According to GGA-PBEsol, orthorhombic Ca1 Co1 P2 Pd1 (space group F222, orthorhombic) has a calculated band-gap energy of 0.0 eV.

Experiment gives Si0.5Ge0.5 (alloy, amorphous) an optical gap of 1.43 eV (film, hydrogenated a-Si,Ge:H, about 50 at.% Ge, magnetron sputtered, Tauc plot). According to HSE06 hybrid DFT, zinc-blende SiGe (space group F-43m) (+1% biaxial strain in the (110) plane) has a calculated band-gap energy of 1.0 eV.

According to r2SCAN meta-GGA, Ni6SnPb (space group Cmmm) has a calculated band-gap energy of 0.0 eV.

According to mBEEF, orthorhombic La2 Pd1 Pt1 (space group Amm2, orthorhombic) (in the unit cell of La$_{2}$PdCu) has a calculated band-gap energy of 0.0 eV.

At the GGA-PBEsol level, monoclinic Be2 Se3 Zn1 (space group Cc, monoclinic) (biaxially strained by +2.4% in the (001) plane) shows a calculated band-gap energy of 2.4 eV.

At the HSE06 hybrid DFT level, tetragonal Cs2 F5 Zn1 (space group P4/mmm, tetragonal) (biaxially strained by +2% in the (001) plane) shows a calculated band-gap energy of 0.0 eV.

Experimentally, unstrained Nb3Au (A15, Pm-3n) has a band gap of 0 eV (a metal, no gap). According to HISS, Nb3Au (space group Pm-3n) (+3% biaxial strain in the (111) plane) has a calculated band-gap energy of 0.0 eV.

At the optB88-vdW level, BaMg2O3 (space group Immm) (+1.6% biaxial strain in the (100) plane, other dimensions held) shows a calculated band-gap energy of 3.3 eV.

At the optB88-vdW level, monoclinic Bi3 Br2 I1 Sr6 (space group C2/m, monoclinic) (biaxially strained by +4.5% in the (001) plane) shows a calculated band-gap energy of 0.6 eV.

According to evGW@r2SCAN, tetragonal Al1 Au1 Se2 (space group I$\bar{4}$2d, tetragonal) has a calculated band-gap energy of 1.2 eV.

At the HSE06 hybrid DFT level, tetragonal Bi1 Cd2 In1 (space group P4/mmm, tetragonal) shows a calculated band-gap energy of 0.0 eV.

According to DFT-LDA, tetragonal copper monoxide (space group P4$_{2}$/mmc, tetragonal) (uniaxial strain ε = +2.4% along [001]) has a calculated band-gap energy of 0.0 eV.

According to DFT-LDA, Cs3RbAg2Bi2 (space group Pm) has a calculated band-gap energy of 0.6 eV.

Experimentally, InN (wurtzite, P63mc) has a band gap of 0.69 eV (298 K). At the HSE06 hybrid DFT level, hexagonal indium mononitride (space group P$\bar{6}$m2, hexagonal) shows a calculated band-gap energy of 0.0 eV.

According to SCAN, orthorhombic Al3 Cu2 Rh1 (space group Cmmm, orthorhombic) has a calculated band-gap energy of 0.0 eV.

At the GGA-PBEsol level, orthorhombic Mo2 P4 Ta1 Ti1 (space group Pmm2, orthorhombic) shows a calculated band-gap energy of 0.0 eV.